{"formula": "In2Ti5", "sg": "C2/m", "case": "Ga-on-In substitution, site fraction 1/8", "xc": "GAM", "density of states within about 0.4 eV of the Fermi level [states/eV per atom]": 1.162}
{"formula": "Sn2Sb2Te5", "sg": "P-3m1", "case": "neutral H interstitial, 36-atom cell", "xc": "v2-sregTM", "theoretical gap between filled and empty levels [eV]": 0.000}
{"formula": "GeSeTe", "sg": "Pmm2", "case": "sheet, 1 monolayer", "xc": "rVV10", "remark": "doubtful", "density of states within about 0.2 eV of the Fermi level [states/eV per atom]": 0.481}
{"formula": "AlRbPH", "sg": "P6_3mc", "case": "As-on-P substitution, site fraction 1/18", "xc": "MACE-MPA-0 (machine-learned potential)", "substitution energy [eV]": 0.22}
{"formula": "vanadium trichloride (VCl3)", "sg": "C2/m", "case": "sheet, 1 monolayer", "xc": "HSE06+D3(BJ)", "ionization energy [eV]": 7.92}
{"formula": "NiAs-type CuSn", "case": "As-on-Cu substitution, site fraction 1/16", "xc": "optB88-vdW", "density of states within about 0.4 eV of the Fermi level [states/eV per atom]": 0.353}
{"formula": "bismuth orthoniobate (BiNbO4)", "sg": "I4_1/a", "case": "(101) surface, 9.6 Å slab", "xc": "DFT-HSE06", "mean distance to the nearest neighbour [Å]": 1.913, "distance between the film's outermost nuclei [Å]": 8.522, "shortest distance between two atoms [Å]": 1.749}
{"formula": "ZrSc3O6", "sg": "P2_1/m", "case": "neutral missing Sc atom (site 1 of 3), 40-atom supercell, referenced to the pure elements", "xc": "DFT (LDA)", "remark": "doubtful: it includes the strain energy of another functional's geometry", "formation energy [eV]": 4.31}